DFT (PBEsol) predicts that AlTa<sub>3</sub>C<sub>2</sub> MAX phase (remark: not checked against measurements) has a ρ₀λ product along a (constant mean free path approximation) of 64.2 ×10⁻¹⁶ Ω m², a product of bulk resistivity and electron mean free path for current along c, with constant mean free path of 83.3 ×10⁻¹⁶ Ω m² and a product of bulk resistivity and electron mean free path, averaged over current directions, with constant mean free path of 69.5 ×10⁻¹⁶ Ω m².
transition-state theory on ωB97M-V//PBE0-D3(BJ) predicts that the gas-phase reaction Ge(OMe)4 + H2S → Ge(OMe)3(SH) + MeOH (remark: not checked against measurements; the barrier from the reactants' complex may be much higher) has a lg(k′/s⁻¹) at 200 °C and 100 Pa coreactant partial pressure, pseudo-first-order of -6.4, a lg(k′/s⁻¹) at 300 °C and 100 Pa coreactant partial pressure, pseudo-first-order of -4.8 and a lg(k′/s⁻¹) at 400 °C and 100 Pa coreactant partial pressure, pseudo-first-order of -3.7.
a collision-limit estimate on r²SCAN-D4//PBE0-D3(BJ) predicts that the gas-phase reaction AgCl(PH3) → AgCl + PH3 (remark: not checked against measurements) has a log10 of an upper bound on the high-pressure rate constant in s⁻¹ at 200 °C of 1.0, a log10 of an upper bound on the high-pressure rate constant in s⁻¹ at 300 °C of 3.9 and a log10 of an upper bound on the high-pressure rate constant in s⁻¹ at 400 °C of 5.8.
optB88-vdW//rev-vdW-DF2 predicts that dissociation of adsorbed CH<sub>3</sub>NH<sub>2</sub> into CH<sub>3</sub>NH* and H* on Si-terminated CoSi<sub>2</sub>(111) (remark: not checked against measurements) has an energy change of the surface reaction, each species adsorbed on its own of -0.22 eV.
PBE0-D3(BJ)//ωB97X-D3(BJ) predicts that gaseous BMe2(NSi2H6) (name: (disilylamino)dimethylborane) has a vertical ionisation energy (VIE) of 9.70 eV.
r²SCAN-D4//ωB97X-D3(BJ) gives the gas-phase EI fragmentation pathway BCl(OH) + e⁻ → [BCl]⁺ + OH + 2e⁻ (remark: not checked against measurements) an E<sub>th</sub> (thermochemical, 0 K) of 14.47 eV.
r²SCAN+rVV10 gives the reaction Ru(tmm)(CO)3 → Ru(tmm)(CO)2* + CO (Ru(tmm)(CO)3 = tricarbonyl(trimethylenemethane)ruthenium) at a full inhibitor layer of acetic acid (bound by AcOH + OH* → C2H3O2* + H2O; 3.4 per nm²) on amorphous SiO<sub>2</sub> with 4.1 OH/nm² (1.45 nm² cell) (remark: not checked against measurements; from a constrained structure, not a true saddle; one patch of a glass that a learned potential made; the constraint may raise the top; the slab has a lower form) a transition-state energy relative to the separated reactants of 1.48 eV, an E<sub>TS</sub> − E<sub>IS</sub>, with the adsorbed state as initial state (IS) of 2.09 eV and a change in transition-state energy due to the inhibitor (inhibited − uninhibited, most favorable site on each) of 0.44 eV.
PBE0-D3(BJ)//ωB97X-D3(BJ) gives the gas-phase ion-pair formation e⁻ + ZnEt(NEtMe) → Zn(NEtMe)⁻ + C2H5⁺ + e⁻ (remark: not checked against measurements) an E<sub>th</sub> (thermochemical, 0 K) of 9.74 eV.
LAK + Boltzmann transport with a constant mean free path gives Cu<sub>4</sub>Zr<sub>3</sub>Si<sub>6</sub> [I4/mmm] (r2SCAN structure) (remark: the same calculation in r2SCAN missed its lab check; so anisotropic that a polycrystal's value can lie far from the mean) a single-band carrier concentration at 295 K from the absolute value of the mean R<sub>H</sub> of 1.34 ×10²² cm⁻³ and a Hall mobility μ<sub>H</sub> at 295 K per nanometer of mean free path of 1.92 cm2/V·s.
scalar-relativistic ωB97M-V predicts that an isolated system of one neutral selenium atom and one neutral tantalum atom (lowest electronic state found, relative to the separate atoms) (remark: not checked against measurements; lacks spin-orbit coupling, which matters here) has an energy relative to the separated atoms at R = 1 Å of 193.7 eV, an energy relative to the separated atoms at R = 1.1 Å of 123.8 eV, an energy relative to the separated atoms at R = 1.2 Å of 80.03 eV, an energy relative to the separated atoms at R = 1.3 Å of 51.18 eV, an energy relative to the separated atoms at R = 1.4 Å of 32.18 eV and an energy relative to the separated atoms at R = 1.5 Å of 18.90 eV.
PBEsol + Boltzmann transport predicts that L12 Al3Zr(111) with 7.8 O atoms per nm², deposited at random and annealed (mean of 2 samples, 116 Å² surface cell) (remark: the same calculation in r2SCAN missed its lab check on pure metals; a wider cell would probably scatter more) has a degree of diffuse electron scattering, 1 - p (0 when purely specular) of 0.633 and a thickness-normalised excess resistivity Δρ·d for one surface of a thick film of 10.91 μΩ cm nm.
ωB97M-V/SMD//B3LYP-D4 with no outer waters predicts that [Ni(C<sub>3</sub>H<sub>3</sub>O<sub>4</sub>)(H<sub>2</sub>O)<sub>4</sub>]+ (solvent: water) (octahedral, triplet, ligand bound by 2 carboxyl O, protonated at carboxyl O; ligand, in any protonation state: malonate) has a net atomic charge of nickel from intrinsic atomic orbitals of 1.40 e, an intrinsic atomic orbital charge on the malonate ligand of -0.77 e, an IAO charge per coordinated H2O (avg.) of 0.09 e, a charge of the most positive hydrogen atom in the intrinsic atomic orbital basis of 0.439 e and an electron spin population at the nickel centre of 1.78.
optB88-vdW//rev-vdW-DF2 predicts that Ir(C<sub>2</sub>H<sub>5</sub>)Cl<sub>2</sub>/Ir(111) (remark: the same calculation in rev-vdW-DF2 missed its lab check; some starts fell apart, so it may be short-lived) has a formation energy relative to Ir(s), CH<sub>4</sub>(g), HCl(g) and H<sub>2</sub>(g) of 0.13 eV.
hybrid DFT (HSE06) predicts that a gallium-site vacancy (V<sub>Ga</sub>) in monoclinic Ga<sub>2</sub>O<sub>3</sub> (on the Ga site with 4 O neighbours at a mean 1.84 Å, net spin 2 μB at charge -1 and 1 μB at charge -2, in a metastable form at charge -2) (remark: one charge is never the lowest (negative U); the host also self-traps holes; such energies were too low in their lab check) has a vertical transition energy for radiative hole capture, initial charge state -2 of 0.97 eV and a vertical excitation energy from the VBM to the defect level, initial charge state -1 of 3.46 eV.
r²SCAN+rVV10 predicts that an unsupported (100) nanosheet comprising 8 cationic layers of t-HfO<sub>2</sub> (P42/nmc) (indexed on a 3.6 × 3.6 × 5.2 Å cell, with 3 NH3 taken up on each face per 37 Å² cell) (remark: not checked against measurements; some molecules are loosely bound and turn easily; sensitive to the arrangement of H) has an ECN of cation layer 1 from the higher-vacuum-level face of 6.3, an ECN of cation layer 2 from the higher-vacuum-level face of 7.0, an ECN of cation layer 3 from the higher-vacuum-level face of 6.8, an ECN of cation layer 4 from the higher-vacuum-level face of 6.8, an ECN of cation layer 5 from the higher-vacuum-level face of 6.8 and an ECN of cation layer 6 from the higher-vacuum-level face of 6.6.
rev-vdW-DF2//r²SCAN+rVV10 gives the reaction CH3S* + H2O → MeSH + OH* at a full inhibitor layer of methanethiol (bound by MeSH → CH3S* + ½ H2; 6.1 per nm²) on bare Cu(111) (1.48 nm² cell) (remark: r2SCAN+rVV10 missed its lab check on layers' densities and losses) a ΔE<sub>rxn</sub> (separated reactants → adsorbed products) of 0.72 eV, a ΔE<sub>rxn</sub> (separated reactants → separated products) of 1.04 eV and a byproduct desorption energy, E<sub>des</sub> of 0.32 eV.
harmonic transition-state theory on rev-vdW-DF2 predicts that dissociation of adsorbed SiBr<sub>3</sub>I into SiBr<sub>2</sub>I* and Br* on Si-terminated TaSi<sub>2</sub>(10-12) (remark: this method missed its lab check on barriers) has a log10 k<sub>fwd</sub> (s⁻¹) at 200 °C of 8.6, a log10 k<sub>fwd</sub> (s⁻¹) at 300 °C of 9.3, a log10 k<sub>fwd</sub> (s⁻¹) at 400 °C of 9.7, a log10 of the reverse rate constant in s⁻¹ at 300 °C, per site at unit coverages of -4.4 and a log10 of the reactive sticking probability at 300 °C of -3.2.
rev-vdW-DF2 gives SiH3SiH2SiH2 adsorbed on Si-terminated ZrSi2(021) (axes c < a < b) a shortest Si(adsorbate)–Si(surface) bond length of 2.32 Å, a shortest interfacial Si–Zr bond, adsorbate Si to surface Zr of 3.02 Å, a shortest interfacial H–Zr bond, adsorbate H to surface Zr of 2.10 Å, a largest Si-H bond length inside the adsorbate of 1.56 Å and a longest intra-adsorbate Si-Si bond length of 2.36 Å.
PBE0-D3(BJ)//ωB97X-D3(BJ) predicts that gaseous Ni(CO)2(NMe3) (name: dicarbonyl(trimethylamine)nickel) (remark: not checked against measurements; the double hybrid and the other functionals disagree; more diffuse functions might bind the anion more; the ion is at best metastable) has an anion vertical electron detachment energy (VEDE) of 0.20 eV.
r²SCAN + harmonic transition-state theory gives a Ga dangling bond with two As and one O back-bond near the Al<sub>2</sub>O<sub>3</sub>/Ga-terminated GaAs(001) interface (0.5 Å into the GaAs from interface 2, the lower cation-terminated (001) face of GaAs against Al2O3, total charge +1, reaction: Ga-H + H in a bond of the channel → bare Ga + H2) (remark: one path at one site in one model; the bonds that change differ from those named; only H's modes are counted; no tunnelling; not checked against measurements) a reverse H/D kinetic isotope effect at 125 °C of 3.1 and a reverse H/D kinetic isotope effect at 400 °C of 2.4.
r²SCAN+rVV10 predicts that the reaction HfCl4 → HfCl3* + Cl* at a full inhibitor layer of butanethiol (bound by BuSH → C4H9S* + ½ H2; 5.4 per nm²), less one molecule per cell, on bare Pt(111) surface (1.67 nm² cell) (remark: the inhibitors move aside, over an unknown barrier) has a d<sub>TS</sub>(Hf–Cl), reacting atoms of 3.22 Å and a d<sub>TS</sub>(Cl–Pt), reacting atoms of 2.33 Å.
r²SCAN-D4//ωB97X-D3(BJ) gives gaseous NbF2⁻ (triplet, anion of: niobium difluoride) (remark: the singlet is spin-contaminated, so the true gap is probably about twice this) a ΔE(triplet → singlet) excluding zero-point energy of 0.01 eV.
r²SCAN+rVV10 predicts that layered hexagonal (held flat) ZnO with Li on 25% of the cation sites and Sc on 25% of the cation sites (stress-free, one quasi-random Zn24Li12Sc12O48 cell) (remark: not checked against measurements) has a lattice parameter a of 3.485 Å and a c-axis lattice constant of 4.354 Å.
PBEsol on r²SCAN geometries predicts that ruthenium hopping between interstitial positions in W<sub>2</sub>C [P-31m] (remark: not checked against measurements) has a barrier to migration parallel to the (001) plane of 0.79 eV, an activation energy for migration in three dimensions of 1.98 eV and a dissolution energy of Ru at the rate-limiting saddle point (reference: bulk ruthenium) of 5.83 eV.
rev-vdW-DF2 predicts that the band of the O-H stretch of weakly hydrogen-bonded OH bonded to Ga (one mode per cell) on amorphous InGaZnO<sub>4</sub> with 6.9 OH/nm² (1.2 nm² cell) (remark: one small patch, and a learned potential made the glass) has an average length of the bonds undergoing the stretching vibration of 0.973 Å.
RPBE gives the (20-21)[1-210] symmetric tilt grain boundary in hcp Ru (remark: the same calculation in r2SCAN missed its lab check) an interfacial energy of the grain boundary of 0.945 J/m2.
r²SCAN (VASP) gives substitutional B on the Ga site at the (111) intrinsic stacking fault in GaP [F-43m] (charge 0) (remark: not checked against measurements; no larger than its uncertainty) a change in the fault energy per 1% of sites (of the Ga sites, estimated for a dilute random solution) of 0.2 mJ/m².
DFT (r2SCAN) predicts that an O vacancy close to the o-Hf<sub>0.5</sub>Zr<sub>0.5</sub>O<sub>2</sub>(100)/a-SiO<sub>2</sub> heterointerface (5.7 Å into the amorphous SiO2 from interface 1, at a site bonded to 2 Si, Fermi level at the VBM of orthorhombic Hf0.5Zr0.5O2, against O2 molecules) (remark: one site in one model; includes a wider rearrangement of the stack; not converged with the cell's size; not checked against measurements) has an E<sub>form</sub>(q = +2) of 0.71 eV and an E<sub>form</sub>(q = +1) of 3.23 eV.
B2GP-PLYP-D3(BJ)//ωB97X-D3(BJ) gives the gas-phase dissociative ionization e⁻ + TiF2(NH3) → TiF2 + NH3⁺ + 2 e⁻ (remark: not checked against measurements) an E<sub>th</sub> (thermochemical, 0 K) of 11.26 eV.
ωB97M-V/SMD//B3LYP-D4 with 12 explicit outer waters predicts that the dissociation of [Ni(C<sub>2</sub>H<sub>7</sub>O<sub>7</sub>P<sub>2</sub>)(H<sub>2</sub>O)<sub>5</sub>]⁺ into [Ni(C<sub>2</sub>H<sub>6</sub>O<sub>7</sub>P<sub>2</sub>)(H<sub>2</sub>O)<sub>4</sub>], H<sub>2</sub>O and H⁺ in water (ligand, in any protonation state: 1-hydroxyethane-1,1-diphosphonate) (remark: this method missed its lab check; the method's mean absolute error on like measurements is 1.6 log units) has an ionisation constant pKa at 25 °C of -1.3 and a standard reaction free energy ΔG° at 25 °C of -7.2 kJ/mol.
rev-vdW-DF2 gives cyclo[CCHCHCHCHCH](ads) → CHCHCHCHCHC(ads) on Ni(111) (remark: this method missed its lab check) an activation energy from the adsorbed reactant of 0.67 eV.
optB88-vdW//r²SCAN+rVV10 gives the reaction Hf(NMe2)4 → C8H23HfN4* + H* (by C-H scission; Hf(NMe2)4 = tetrakis(dimethylamido)hafnium) on bare W(110) surface (1.13 nm² cell) (remark: r2SCAN+rVV10 missed its lab check on barriers) an E<sub>TS</sub> − E<sub>IS</sub>, with the adsorbed state as initial state (IS) of 0.44 eV and a transition-state energy relative to the separated reactants of -2.92 eV.